First-principles data

chlorine-passivated Ge(100)-2×1 surface with one chlorine atom on each dimer atom, etch step (*Ge)2(*GeCl)GeCl + H2O(g) → (*Ge)2GeCl(OH) + *GeHCl (H2O breaking the Ge-Ge dimer bond), 1.28 nm² cell by HSE06-D3(BJ)//r²SCAN+rVV10 (remark: not checked against measurements) → pre-reaction adsorption energy (negative = favorable) -0.51 eV
a-InGaZnO4 slab with a surface OH concentration of 6.9 per nm², reaction OH* + NH3 → NH2* + H2O (surface group's replacement), 1.16 nm² cell by r²SCAN+rVV10 (remark: not checked against measurements; one patch of a glass that a learned potential made) → adsorption energy prior to reaction (negative values indicate binding) -1.06 eV, energy of reaction ΔE_r (reactants and products both separated) 0.30 eV, relative energy of the adsorbed product state before desorption (separated reactants = 0) -0.84 eV, desorption energy E_des of the gaseous product 1.14 eV
OH/NH-terminated β-Si3N4(0001) (6.0 OH/nm², 6.0 NH/nm²), etch step (*N)2(*NH)SiF + HF(g) → (*N)2SiF2···*NH2 (HF adding across the Si-N back bond (to *NH), with a neighbouring group of the surface as the proton's relay), 1.50 nm² cell by HSE06-D3(BJ)//r²SCAN+rVV10 (remark: not checked against measurements; the surface is metastable, as it has a lower form) → pre-reaction adsorption energy (negative = favorable) -0.56 eV
a-Al2O3 with an areal fluorine density of 7.2×10¹⁴ cm⁻², ligand transfer F* + GaCl3 → Cl* + GaFCl2, which hands Cl to a top Al atom (originally bonded to 2 O and 2 F), 1.11 nm² cell by rev-vdW-DF2//r²SCAN+rVV10 (remark: not checked against measurements; one patch of a glass that a learned potential made; the surface is metastable, as it has a lower form) → pre-reaction adsorption energy, negative for a bound state -1.22 eV, reaction energy at infinite separation of both reactants and products 0.58 eV, reaction energy with products still adsorbed, relative to the separated reactants -0.22 eV, desorption energy (E_des) of the gas-phase product 0.81 eV
amorphous Si2N2O with 1.7 × 10¹⁴ NH2/cm², 3.4 × 10¹⁴ OH/cm² and 3.4 × 10¹⁴ NH/cm², etch step (*NH)2(*O)SiF + HF(g) → (*NH)2SiF2 + *OH (HF breaking the Si-O back bond), at the Si that starts bonded to F at 1.59, O at 1.64, N at 1.69 and N at 1.71 Å, whose 1.64 Å bond breaks, 1.18 nm² cell by HSE06-D3(BJ)//r²SCAN+rVV10 (remark: not checked against measurements; one patch of a glass that a learned potential made; one site of one small amorphous model; the surface is metastable, as it has a lower form) → pre-reaction adsorption energy (negative = favorable) -0.91 eV
(111)A-oriented InP with a clean 2×2 surface, reaction PH2C(CH3)3(g) → PHC(CH3)3* + H* (dissociative adsorption; PHC(CH3)3 goes to the In atom and H to the P atom) at two bonded surface atoms (bare In and bare P), 1.80 nm² cell by rev-vdW-DF2//r²SCAN+rVV10 (remark: not checked against measurements) → adsorption energy prior to reaction, negative for binding -0.71 eV, reaction energy ΔE, separated reactants → product -0.55 eV
a-HfO2 with an areal fluorine density of 6.7×10¹⁴ cm⁻², etch step *HfF5 + HF(g) → *HfF5-F + H (on 1 O) (HF splitting its H-F bond), at a site where one Hf atom starts bonded to F at 1.89, F at 2.06, F at 2.09, F at 2.15, F at 2.16, O at 1.96 Å, 1.19 nm² cell by RPBE//r²SCAN+rVV10 (remark: not checked against measurements; one patch of a glass that a learned potential made; one site of one small amorphous model; the surface is metastable, as it has a lower form) → pre-reaction adsorption energy, negative for a bound state -0.16 eV, ΔE_rxn (separated reactants → product) -0.18 eV
silylated a-SiO2 (OSiMe3: 2.1 nm⁻², OH: 2.1 nm⁻²), etch step (*O)3Si(OH) + HCl(g) → (*O)3SiCl + H2O(g) (HCl replacing OH), at the Si that starts bonded to O at 1.60, O at 1.61, O at 1.62 and O at 1.65 Å, whose 1.62 Å bond breaks, 1.45 nm² cell by r²SCAN+rVV10 (remark: not checked against measurements; one patch of a glass that a learned potential made; one site of one small amorphous model) → pre-reaction adsorption energy (negative = favorable) -0.33 eV, energy of reaction for infinitely separated reactants and products 0.37 eV, relative energy of the adsorbed product state (separated reactants = 0) 0.37 eV, desorption energy of the gas-phase product 0.00 eV
otherwise clean GaP(110), reaction AsH3(g) + Cl* → AsH2* + HCl(g) (exchange with a surface group; the molecule's H atom bonds to the surface group's Cl atom, and the rest of the molecule stays on the surface) at a surface Ga atom, a neighbouring P bears H, 1.25 nm² cell by RPBE//r²SCAN+rVV10 (remark: not checked against measurements) → adsorption energy prior to reaction (negative values indicate binding) -0.25 eV, energy of reaction ΔE_r (reactants and products both separated) 0.86 eV, relative energy of the adsorbed product state before desorption (separated reactants = 0) 0.88 eV, desorption energy E_des of the gaseous product -0.02 eV
hydroxylated bixbyite In2O3(111), with 3.4 bridging OH per nm², reaction (O)2InMe* + H2O → (O)2In(OH)* + CH4 (co-reactant's ligand exchange; following O-H* + InMe3 → O-InMe2* + CH4 and then O-H* + O-InMe2* → (O)2InMe* + CH4; the grafted In is bonded to three O of the surface), 1.78 nm² cell by RPBE//r²SCAN+rVV10 (remark: not checked against measurements) → adsorption energy prior to reaction, negative for binding -0.20 eV, E_rxn (separated products vs. separated reactants) -0.24 eV, energy change from separated reactants to products still adsorbed on the surface -0.07 eV, E_des of the gaseous product -0.17 eV
α-AlF3(01-12) at its fivefold site, ligand transfer F* + NbCl5 → Cl* + NbFCl4, which hands Cl to a top Al atom (originally bonded to 5 F), 1.92 nm² cell by ωB97M-V//r²SCAN+rVV10 (remark: not checked against measurements) → pre-reaction adsorption energy, negative for a bound state -1.75 eV
(111) surface of silicon with every outermost atom terminated by a single hydrogen atom, etch step (*Si)3SiI + I2(g) → (*Si)2SiI2 + *SiI (I2 breaking the Si-Si back bond), 1.15 nm² cell by r²SCAN+rVV10 (remark: not checked against measurements) → pre-reaction adsorption energy (negative = favorable) -0.36 eV
diamond(100)-(2×1), with one F on each dimer atom, etch step (*C)2CF2 + H(g) → (*C)CHF2 + *C• (H• breaking the C-C back bond; once the site has reacted with 1 F2), 1.01 nm² cell by RPBE//r²SCAN+rVV10 (remark: not checked against measurements) → pre-reaction adsorption energy, negative for a bound state 0.04 eV, ΔE_rxn (separated reactants → product) -1.93 eV, ΔE_rxn (separated reactants → product, most favourable site found) -2.56 eV
clean AlN(10-10), reaction N2H4(g) → NH2* + NH2* (dissociative adsorption; NH2 goes to the Al atom and NH2 to the N atom) at two top atoms that face each other across a trough (bare Al and bare N), 1.23 nm² cell by RPBE//r²SCAN+rVV10 (remark: not checked against measurements) → adsorption energy prior to reaction (negative values indicate binding) -1.81 eV, product energy relative to the isolated reactants -1.43 eV
hydroxylated rutile SnO2(110) (4.7 terminal OH nm⁻², 4.7 bridging OH nm⁻²), reaction O-H* + Sn(dmamp)2 → O-Sn(dmamp)* + Hdmamp (first ligand exchange; dmamp = 1-dimethylamino-2-methyl-2-propoxo), 1.29 nm² cell by HSE06-D3(BJ)//r²SCAN+rVV10 (remark: not checked against measurements; its electronic state is in doubt; sensitive to the slab's thickness) → adsorption energy prior to reaction, negative for binding -1.00 eV, energy change from separated reactants to products still adsorbed on the surface -0.49 eV, E_des of the gaseous product -0.45 eV
(01-12) surface of GaF3 with one extra GaF3 unit, ligand transfer F* + HCl → Cl* + HF, which hands Cl to the added Ga atom (originally bonded to 6 F), 2.01 nm² cell by HSE06-D3(BJ)//r²SCAN+rVV10 (remark: not checked against measurements) → pre-reaction adsorption energy, negative for a bound state -0.28 eV, E_rxn for the most stable form of the surface found, isolated reactants to isolated products -0.41 eV
GaN(0001), with three F for every four top Ga atoms, ligand transfer F* + SiCl2(CH3)2 → Cl* + SiFCl(CH3)2, which hands Cl to a top Ga atom (originally bonded to 3 N and 3 F), 1.40 nm² cell by rev-vdW-DF2//r²SCAN+rVV10 (remark: not checked against measurements; other bonds change too; the polar slab has an unscreened field) → pre-reaction adsorption energy, negative for a bound state -1.12 eV, reaction energy at infinite separation of both reactants and products -0.75 eV, reaction energy with products still adsorbed, relative to the separated reactants -1.83 eV, desorption energy (E_des) of the gas-phase product 1.08 eV
Si0.5Ge0.5(100)-(2×1), with one F on each dimer atom, etch step (*Ge)GeF3 + HF(g) → *GeH + GeF4(g) (HF breaking the last Ge-Ge back bond; once the site has reacted with 2 F2), 1.22 nm² cell by ωB97M-V//r²SCAN+rVV10 (remark: not checked against measurements; one random arrangement of the alloy) → pre-reaction adsorption energy, negative for a bound state -0.45 eV, reaction energy at infinite separation of both reactants and products 0.47 eV, reaction energy with products still adsorbed, relative to the separated reactants -0.08 eV, desorption energy (E_des) of the gas-phase product 0.55 eV
clean InSb(110), reaction CBr4(g) → CBr3* + Br* (dissociative adsorption; CBr3 goes to the Sb atom and Br to the In atom) at two bonded surface atoms (bare In and bare Sb), 1.80 nm² cell by RPBE//r²SCAN+rVV10 (remark: not checked against measurements) → adsorption energy prior to reaction, negative for binding 0.07 eV, reaction energy ΔE, separated reactants → product -1.02 eV
otherwise clean GaSb(110), reaction PH3(g) + Cl* → PH2* + HCl(g) (exchange with a surface group; the molecule's H atom bonds to the surface group's Cl atom, and the rest of the molecule stays on the surface) at a surface Ga atom, a neighbouring Sb bears H, 1.58 nm² cell by HSE06-D3(BJ)//r²SCAN+rVV10 (remark: not checked against measurements) → adsorption energy prior to reaction, negative for binding -1.15 eV, E_rxn (separated products vs. separated reactants) 0.64 eV, energy change from separated reactants to products still adsorbed on the surface 0.03 eV, E_des of the gaseous product 0.60 eV
AlOF (amorphous), ligand transfer F* + SiCl(CH3)3 → Cl* + SiF(CH3)3, which hands Cl to a top Al atom (originally bonded to 4 F and 2 O), 1.39 nm² cell by r²SCAN+rVV10 (remark: not checked against measurements; one site of one small amorphous model; the starting site has a lower form) → pre-reaction adsorption energy, negative for a bound state -0.68 eV, reaction energy at infinite separation of both reactants and products -0.06 eV, reaction energy with products still adsorbed, relative to the separated reactants -1.35 eV, desorption energy (E_des) of the gas-phase product 1.29 eV
ZnF2(110) facet, ligand transfer F* + GeCl4 → Cl* + GeFCl3, which hands Cl to a top Zn atom (originally bonded to 5 F), 1.65 nm² cell by r²SCAN+rVV10 (remark: not checked against measurements) → pre-reaction adsorption energy, negative for a bound state -0.88 eV, reaction energy at infinite separation of both reactants and products -0.03 eV, reaction energy with products still adsorbed, relative to the separated reactants -0.63 eV, desorption energy (E_des) of the gas-phase product 0.59 eV, E_rxn for the most stable form of the surface found, isolated reactants to isolated products -0.18 eV
(100)-oriented nickel with a clean surface, etch step SF6(g) → 2 F (each on 2 Ni) + SF4 (on 2 Ni), where the SF4 is held only through its F, with no bond from its S to the surface (SF6 breaking its S-F bond), 0.96 nm² cell by rev-vdW-DF2//r²SCAN+rVV10 (remark: not checked against measurements) → pre-reaction adsorption energy, negative for a bound state -0.18 eV, ΔE_rxn (separated reactants → product) -2.60 eV
4H-SiC(000-1), with one H on each top C atom, etch step (*Si)3CH + HF(g) → (*Si)3CF + H2(g) (HF replacing H), 0.98 nm² cell by rev-vdW-DF2//r²SCAN+rVV10 (remark: not checked against measurements; on the hexagonally stacked one of this polytype's two terraces) → pre-reaction adsorption energy (negative = favorable) -0.16 eV, energy of reaction for infinitely separated reactants and products 1.25 eV, relative energy of the adsorbed product state (separated reactants = 0) 1.19 eV, desorption energy of the gas-phase product 0.06 eV